Calculated properties

At the HSE06 hybrid DFT level, Ca2InVO6 (space group P21/c) shows a calculated band gap of 3.3 eV.
According to HSE06 hybrid DFT, PbHg2ZnF8 (space group P2/m) has a calculated band gap of 3.6 eV.